Calculated properties

According to harmonic transition-state theory on rev-vdW-DF2, ZnCl_ads + H_ads → Zn_ads + HCl_ads on the (0001) surface of ruthenium (remark: this method missed its lab check on barriers) has a log10 of the forward rate constant in s⁻¹ (200 °C, per site at unit coverages) of -2.4, a log10 of the forward rate constant in s⁻¹ (300 °C, per site at unit coverages) of 0.4, a log10 of the forward rate constant in s⁻¹ (400 °C, per site at unit coverages) of 2.4 and a log10 of the backward rate constant in s⁻¹ (300 °C, per site at unit coverages) of 11.8. According to r2SCAN, B on Si's site next to a vacancy of Si in diamond cubic Si (space group Fd-3m) (charge +1, C3v symmetry, local vibrational mode: the only one, 2-fold degenerate) has an isotope shift of the harmonic wavenumber (¹⁰B in place of ¹¹B at the defect's B) of 26.4 cm-1. At the transition-state theory on r2SCAN+rVV10 (no better than guessing on published processes) level, the initial uptake of MoOCl4 with no inhibitor on bare Mo(110) versus amorphous Al2O3 with 7.2 F per nm² (precursor at 10 Pa) (remark: this method missed its lab check on sticking probabilities; first steps on ideal surfaces, not a film's selectivity; one patch of a glass that a learned potential made; the limits are for a further step that takes 1 s or no time; the slab has a lower form; this approach missed its lab check on selectivity; uptake on Mo(110) may be too high) shows a lower limit of log10 of the uptake rate on Mo(110) over that on fluorinated Al2O3 (250 °C) of 0.1, a lower limit of log10 of the uptake rate on Mo(110) over that on fluorinated Al2O3 (400 °C) of 0.6, a lower limit of log10 of the uptake rate on Mo(110) over that on fluorinated Al2O3 (550 °C) of 1.4, a upper limit of log10 of the uptake rate on Mo(110) over that on fluorinated Al2O3 (250 °C) of 7.6, a upper limit of log10 of the uptake rate on Mo(110) over that on fluorinated Al2O3 (400 °C) of 10.1 and a upper limit of log10 of the uptake rate on Mo(110) over that on fluorinated Al2O3 (550 °C) of 11.6. According to r2SCAN with semicore states, a Zn atom (bonded to 4 O at 1.88 to 2.30 Å) in indium zinc oxide (amorphous, 1 In per 1 Zn) (defect-free, quenched sample 2) (remark: such values missed their lab check; a learned potential made the glass) has a quadrupole coupling C_Q of ⁶⁷Zn of 30.3 MHz. According to RPBE//rev-vdW-DF2, cyclo[C(CH2CH3)CH2CH2CH2CHCH] adsorbed on Mo(111) (remark: the same calculation in rev-vdW-DF2 missed its lab check) has a formation energy (against CH4(g) and H2(g)) of 7.87 eV. At the CCSD(T)//PBE0-D3(BJ) level, the gas-phase reaction Si(nPr)(OMe)3 + H2O → Si(nPr)(OH)(OMe)2 + MeOH (remark: not checked against measurements) shows a reaction enthalpy at 298 K of 3.0 kJ/mol. According to ωB97X-D3(BJ), gaseous Si(OH)2(OMe)⁻ (singlet, anion of: dihydroxo(methoxo)silicon) has a Hirshfeld charge on the Si atom of -0.06 e, a least positive Hirshfeld charge on one hydroxo ligand of -0.29 e, a most positive Hirshfeld charge on one hydroxo ligand of -0.28 e and a Hirshfeld charge on the methoxo ligand of -0.37 e. According to harmonic transition-state theory on rev-vdW-DF2, bond scission in adsorbed SiH₂SiH₂ to give 2 SiH₂* on the Ni/Si-terminated surface of NiSi(111) (remark: this method missed its lab check on barriers) has a log10 of the forward rate constant in s⁻¹ (200 °C) of 10.4, a log10 of the forward rate constant in s⁻¹ (300 °C) of 10.8, a log10 of the forward rate constant in s⁻¹ (400 °C) of 11.1 and a log10 of the backward rate constant in s⁻¹ (300 °C, per site at unit coverages) of 10.1.